Simulation summary

Q: What does rev-vdW-DF2 give for Si in place of one Rh atom 2.2 Å below the Rh(111) surface (remark: this method missed its lab check on pure metals)?
A: The substitution energy (Si taken from solid Si, Rh returned to solid Rh) is -1.50 eV and the segregation energy (from the like site 4.3 Å deep, negative if this site is favored) is -0.37 eV.

Task: estimate the HSE06-D3//r2SCAN+rVV10 result for GaEt3 adsorbed on fluorinated monoclinic HfO2(-111), with 18.3 F per nm² (coverage 0.76 per nm², intact) (remark: not checked against measurements; the surface is metastable, as it has a lower form).
Answer: adsorption energy (negative if bound) -0.87 eV

Task: estimate the transition-state theory on r2SCAN+rVV10 (no better than guessing on published processes) result for the initial uptake of HfCl4 after the inhibitor benzaldehyde (100 Pa; a layer with a one-molecule gap in each cell wherever it stays) on bare W(110) versus amorphous Si3N4 with 4.3 NH2 and 4.3 NH per nm² (precursor at 10 Pa) (remark: this method missed its lab check on sticking probabilities; first steps on ideal surfaces, not a film's selectivity; one patch of a glass that a learned potential made; the slab has a lower form; this approach missed its lab check on selectivity; uptake on Si3N4 may be too high; uptake on W(110) may be too high).
Answer: log10 of the uptake rate on W(110) over that on Si3N4 (150 °C) 0.0, log10 of the uptake rate on W(110) over that on Si3N4 (250 °C) 0.0 and log10 of the uptake rate on W(110) over that on Si3N4 (350 °C) 0.0

Q: What does r2SCAN+rVV10 give for an m-Hf0.5Zr0.5O2 (001) slab in vacuum (P21/c, 5 cation layers) (alternating Hf and Zr planes, bare surfaces) (remark: the same calculation in HSE06 missed its lab check; the k-mesh can miss a band edge)?
A: The ionisation energy (from the bulk band edge, face with the higher vacuum level) is 7.72 eV and the ionisation energy (from the bulk band edge, face with the lower vacuum level) is 7.66 eV.

Q: What does rev-vdW-DF2//r2SCAN+rVV10 give for the reaction [C5H7O2]* + Ru(EtCp)2 → EtCp* + [C5H7O2]Ru(EtCp)* (Ru(EtCp)2 = bis(ethylcyclopentadienyl)ruthenium) at a full inhibitor layer of acetylacetone (enol) (bound by Hacac → C5H7O2* + ½ H2; 3.4 per nm²), less one molecule per cell, on bare TiN(100) (1.78 nm² cell) (remark: not checked against measurements; a structure isn't fully relaxed; from a constrained structure, not a true saddle; its electronic state is in doubt)?
A: The activation barrier (from the adsorbed state) is 4.90 eV.

Task: estimate the harmonic transition-state theory on rev-vdW-DF2 result for the reaction Ru(chd)* → Ru* + chd* on Ru(10-15) (chd: 1,3-cyclohexadiene) (remark: this method missed its lab check on barriers).
Answer: log10 of the forward rate constant in s⁻¹ (200 °C) 6.8, log10 of the forward rate constant in s⁻¹ (300 °C) 8.0, log10 of the forward rate constant in s⁻¹ (400 °C) 8.8 and log10 of the backward rate constant in s⁻¹ (300 °C, per site at unit coverages) 8.0

Task: estimate the harmonic transition-state theory on rev-vdW-DF2 result for SiCl(CH3)3* → Si(CH3)3* + Cl* on Ir(111) (remark: this method missed its lab check on barriers).
Answer: log10 of the forward rate constant in s⁻¹ (200 °C) 3.7, log10 of the forward rate constant in s⁻¹ (300 °C) 5.2, log10 of the forward rate constant in s⁻¹ (400 °C) 6.2, log10 of the backward rate constant in s⁻¹ (300 °C, per site at unit coverages) -0.3 and log10 of the reaction probability per collision from the gas (300 °C) -5.7

Task: estimate the transition-state theory on optB88-vdW//r2SCAN+rVV10 result for the reaction O-H* + HfCp(NMe2)3 → O-Hf(C5H5)(NMe2)2* + HNMe2 (HfCp(NMe2)3 = (cyclopentadienyl)tris(dimethylamido)hafnium) at a full inhibitor layer of acetic acid (bound by AcOH + OH* → C2H3O2* + H2O; 3.4 per nm²) on non-crystalline SiO2 with 4.1 surface OH groups per square nanometer (1.45 nm² supercell, gas pressure 10 Pa) (remark: not checked against measurements; an unconfirmed saddle; one patch of a glass that a learned potential made; the slab has a lower form; with estimated vibrations).
Answer: log10 of the net rate per site in s⁻¹, ignoring competing reactions (150 °C) -2.3, log10 of the net rate per site in s⁻¹, ignoring competing reactions (250 °C) -2.9 and log10 of the net rate per site in s⁻¹, ignoring competing reactions (350 °C) -3.2

Q: What does PBEsol on rescaled r2SCAN geometries give for a freestanding (111) thin film (t = 0.83 nm) of Cu [Fm-3m] (4 monolayers) (remark: this method missed its lab check on elements' work functions)?
A: The work function is 4.91 eV.

Q: What does r2SCAN give for antipolar orthorhombic (Pbca) Hf0.5Zr0.5O2 with C on 12.5% of the cation sites (stress-free, one quasi-random Hf14Zr14C4O64 cell) (remark: not checked against measurements)?
A: The energy relative to the polar Pca21 phase is -14.5 meV per formula unit.

Q: What does B3LYP-D4/C-PCM give for aqueous-phase scission of the silicon–oxygen bond in Si(OSiH3)(OH)F-OSiH3 (a molecular model for SiO2) by the F⁻ ion (3 added explicit waters, c(etchant) = 1 mol/L, along the associative path) (remark: this method missed its lab check)?
A: The Gibbs energy rise at 25 °C (between the two points that set ωB97M-V's barrier) is 59.3 kJ/mol.

Task: estimate the RPBE//r2SCAN+rVV10 result for the reaction In(CH3)3(g) + H* → In(CH3)2* + CH4(g) (exchange with a surface group; the molecule's C atom bonds to the surface group's H atom, and the rest of the molecule stays on the surface) at a surface Ga atom on H-covered GaN(0001) (H on three top atoms in four, 1.05 nm² cell) (remark: not checked against measurements; other bonds change too).
Answer: activation barrier (from the start of the path) 2.32 eV and transition-state energy (relative to the separated reactants) 1.77 eV

Q: What does scalar-relativistic r2SCAN give for an isolated pair of neutral Co and Ni atoms (lowest electronic state found, positive if the Ni end is positive)?
A: The dipole moment (0.25 Å apart) is -0.31 D, the dipole moment (0.3 Å apart) is 0.71 D, the dipole moment (0.35 Å apart) is -1.04 D, the dipole moment (0.4 Å apart) is -0.24 D, the dipole moment (0.45 Å apart) is -0.61 D and the dipole moment (0.5 Å apart) is -0.09 D.

Q: What does HSE06-D3(BJ)//r2SCAN+rVV10 give for the etch step (*C)2SiF2 + HF(g) + H2O(g) → (*C)SiF3 + *CH + H2O(g) (HF breaking the Si-C back bond, with H2O as the proton's relay; once the site has reacted with 1 HF) on 4H-SiC(0001), with one H on each top Si atom (0.98 nm² cell) (remark: on the hexagonally stacked one of this polytype's two terraces)?
A: The calculated gap of the thin slab with its surface states (before the step) is 3.38 eV, the highest occupied level of the slab (before the step, relative to vacuum) is -6.77 eV and the lowest unoccupied level of the slab (before the step, relative to vacuum) is -3.40 eV.

Task: estimate the ωB97M-V//r2SCAN+rVV10 result for tetrakis(dimethylamido)hafnium adsorbed on a full inhibitor layer of trimethoxy(propyl)silane (bound by Si(nPr)(OMe)3 + H* → SiC5H13O2* + CH4O; 2.3 per nm²) on m-ZrO2(-111) hydroxylated with 4.5 bridging OH nm⁻² (1.33 nm² of surface per supercell) (remark: not checked against measurements; includes a rearrangement of the surface).
Answer: molecular adsorption energy (negative if bound) -0.74 eV

Q: What does ωB97M-V//PBE0-D3(BJ) give for the gas-phase reaction MgCp2 + H2O → MgCp(OH) + CpH (remark: not checked against measurements)?
A: The reaction enthalpy at 298 K is 38.5 kJ/mol, the Gibbs energy of reaction at 298 K and 1 bar is 22 kJ/mol, the Gibbs energy of reaction at 500 K and 1 bar is 11 kJ/mol and the Gibbs energy of reaction at 700 K and 1 bar is 0.0 kJ/mol.

Task: estimate the TASK on r2SCAN geometries result for In-substituted 4H-SiC (P63mc, 2.78% of C atoms replaced, dopant density 1.3×10²¹ cm⁻³) (ordered array of neutral impurities on hexagonal (h) sites, 4 nearest-neighbor Si, pure host's r2SCAN lattice, local symmetry 3m, spin-orbit coupling neglected) (remark: not checked against measurements; another form is close in energy, and other methods may prefer it).
Answer: calculated mean energy of the second-lowest minority-spin impurity band in the gap (above the valence band edge) 1.73 eV, calculated bottom of the second-lowest minority-spin impurity band in the gap (above the valence band edge) 1.40 eV, calculated top of the second-lowest minority-spin impurity band in the gap (above the valence band edge) 2.51 eV, filling of the second-lowest minority-spin impurity band in the gap 81 %, share on In of the second-lowest minority-spin impurity band in the gap 33 % and share on In's neighbors of the second-lowest minority-spin impurity band in the gap 27 %

Q: What does r2SCAN give for an O atom (bonded to 3 In and 1 Ga; 3.02 Å from the defect) at an O vacancy (charge 0; the missing O was bonded to 1 In, 2 Ga and 1 Zn; nearest metals In at 1.4 Å, Ga at 1.8 Å, Zn at 2.5 Å, Ga at 2.5 Å and Ga at 3.5 Å) in a-InGaZnO (In:Ga:Zn = 1:2:1) (remark: not checked against measurements; a learned potential made the glass; with the core hole its sign may differ)?
A: The initial-state O 1s binding-energy shift (relative to its element's mean in the defect-free film) is 0.13 eV and the initial-state O 1s binding-energy shift (relative to the same atom without the defect) is -0.04 eV.

Q: What does DD-r2SCAN give for Va_N in sinoite (Si2N2O) (N↑ − N↓ equivalent to 0 μB at q = +3 and 1 μB at q = +2) (remark: the same atoms are lower as another defect; one charge is never the lowest (negative U); one vibration describes it poorly; such barriers missed their lab check, and real ones can be far lower)?
A: The Marcus capture barrier (electron capture at charge +3) is 1.49 eV, the classical capture barrier from the configuration-coordinate curves (hole capture at charge +2) is 0.07 eV and the Marcus capture barrier (hole capture at charge +2) is 0.09 eV.

Task: estimate the binary-encounter-Bethe (BEB) theory on Hartree-Fock orbitals with an ωB97M-V threshold result for gaseous BMe(NH2)2 (name: diamino(methyl)borane) (remark: not checked against measurements).
Answer: total electron-impact ionization cross section at 70 eV 9.84 Å², total electron-impact ionization cross section at 100 eV 9.66 Å², total electron-impact ionization cross section at 200 eV 7.74 Å², total electron-impact ionization cross section at 500 eV 4.57 Å² and total electron-impact ionization cross section at 1000 eV 2.78 Å²

Task: estimate the HSE06-D3(BJ) result for the band of the wag of NH2 bonded to Al (one mode per cell) at the reacting site after the step N-H* + HfCl4 → N-HfCl3* + HCl on AlN(10-10), with one NH2 on each top Al and one H on each top N (0.9 nm² cell) (remark: not checked against measurements; the product may have lower forms; less sure, as it couples to atoms that were held).
Answer: infrared intensity (per cell, field normal to the surface) 1.7 km/mol

Task: estimate the r2SCAN on r2SCAN+rVV10 geometries result for a surface Mo atom (bonded to 10 Mo, and to 3 C and Pt of the adsorbate; 0.2 Å above the adsorbate-free surface's top heavy atom) beside the adsorbed product of the step Pt(MeCp)Me3 → Pt(MeCp)Me2* + Me* on adsorbate-free Mo (110) facet (coverage 0.89 × 10¹⁴ cm⁻²) (remark: the product may have lower forms).
Answer: Bader charge of Mo (ground state) 0.48 e and Bader charge of Mo (with the core hole, counting its charge) 0.01 e

Q: What does ωB97X-D3(BJ) give for gaseous As(vinyl)⁺ (doublet, cation of: vinylarsenic)?
A: The zero-point energy is 1.131 eV, the lowest harmonic wavenumber is 230 cm-1 and the highest harmonic wavenumber is 3250 cm-1.

Task: estimate the ωB97M-V//r2SCAN+rVV10 result for SiMe2(NMe2)2 adsorbed on bare bixbyite Y2O3(111) (0.52 intact molecules per nm²) (remark: not checked against measurements).
Answer: adsorption energy (negative if bound) -1.76 eV